{"compound": "aqueous-phase scission of the zirconium–oxygen bond in Zr(OH)₃-OZr(OH)₃ (a molecular model for ZrO₂) by H₂SO₄", "system": "3 additional explicit water molecules, 1 M preassociated etchant, incoming ligand binds to the metal first", "method": "PBE0-D3(BJ)/SMD//B3LYP-D4", "remark": "this method missed its lab check; includes the metal's uptake of water; the metal may hold too few waters; forms with a further bridge, which can be much lower, were left out", "ΔGRC relative to isolated reactants (T = 25 °C) [kJ/mol]": -100.2, "relative Gibbs energy of TS1 (Zr-O formation, 25 °C, separated reactants taken as zero) [kJ/mol]": -69.8, "free-energy difference at 25 °C (first intermediate, with the bond intact and a non-water entering group attached to the metal, minus separated reactants) [kJ/mol]": -127.8, "Gibbs free energy of the second intermediate (bond intact, new non-water ligand on the metal) relative to the separated reactants at 25 °C [kJ/mol]": -99.8, "Gibbs free energy change from the isolated reactants to transition state 3 (zirconium–oxygen bond scission) at 25 °C [kJ/mol]": -85.1, "Gibbs energy ΔG of the post-reactive complex relative to the reactants at infinite separation (25 °C) [kJ/mol]": -93.5}
{"compound": "near-interface oxygen vacancy in a-SiO₂/a-InGaZnO₄, structural model 2", "system": "1.8 Å into the amorphous SiO2 from interface 1, total charge 0, reaction: Si-Si + HCl → Si-Cl + H-Si", "method": "HSE06 hybrid DFT", "remark": "one path at one site in one model; may include a change elsewhere in the stack; not checked against measurements", "initial-state energy, EIS, with the lone neutral site and HCl in the gas phase as the energy zero [eV]": 1.12, "relative energy of the transition state (zero: separated neutral site and HCl gas molecule) [eV]": 1.54, "final-state energy relative to the isolated neutral site and gas-phase HCl [eV]": -2.09}
{"compound": "diamond-cubic Ge", "space_group": "Fd-3m", "system": "interstitial Li, charge +1", "method": "DFT (PBEsol)", "remark": "the host's gap nearly or wholly closes in this functional", "isotropic on-site force constant of Li [eV/Å²]": 2.7}
{"compound": "ZrSiO₄ in non-crystalline form", "system": "reaction Zr-O + H2O → Zr-OH + H-O of one molecule with one Zr-O bond, breaking one 2.02 Å bond picked to give a low-energy product, where the target Zr has 6 bonds to O and the outgoing O has 3 to Zr, the breaking one meeting the others at 92° and 159°", "method": "PBE0-D3(BJ) on r2SCAN+rVV10 geometries", "remark": "barely checked against measurements; a learned potential made the glass; other bonds change too; probably about 0.2 eV too low, to judge by coupled cluster on molecules; the search is unsure in glasses with a metal; the attacked bond doesn't fully break; a higher saddle may lie on the way", "energy of the activated complex relative to the free gas and the bare glass [eV]": 0.70}
{"compound": "reaction Mo((CH3)3CN)2* → Mo(CH3C(CH2)(CH3)N)((CH3)3CN)* + H* on Si-terminated hexagonal MoSi2(10-11)", "method": "r2SCAN+rVV10//rev-vdW-DF2", "remark": "this method puts whole depositions too far uphill", "reaction energy with each species adsorbed separately [eV]": -0.23}
{"compound": "W", "space_group": "Im-3m", "system": "under a constant hydrostatic tension of 2 GPa, in shear on (112) along [-1-11], other stresses relaxed, stress and strain counted from the hydrostatic state", "method": "r2SCAN meta-GGA", "ΔH_strain at 19.2% shear strain [meV per atom]": 241.4, "ΔH_strain at 21% shear strain [meV per atom]": 273.7}
{"compound": "reaction Ni(EtCp)* → Ni* + (EtCp)* on Ni/Si-terminated NiSi(111)", "method": "rev-vdW-DF2", "remark": "this method missed its lab check; the saddle has no imaginary mode on a rigid slab; DFT didn't follow the whole path", "activation energy from the adsorbed reactant [eV]": 0.97}
{"compound": "Si(111) surface with each topmost Si atom bonded to one F atom", "system": "etch step (*Si)2SiF2 + H2O(g) → (*Si)SiF2(OH) + *SiH (H2O breaking the Si-Si back bond; once the site has reacted with 1 F2), cell area 1.15 nm²", "method": "HSE06-D3(BJ)//r2SCAN+rVV10", "remark": "r2SCAN+rVV10 missed its lab check on barriers; a higher saddle may lie on the way; an adsorbed atom starts beneath the surface; the saddle covers only a later part of the step", "energy barrier from the adsorbed reactants to the transition state [eV]": 0.89, "barrier height relative to the separated reactants [eV]": 0.61, "effective activation energy Ea,eff (greatest rise from any state to any later state) [eV]": 0.89}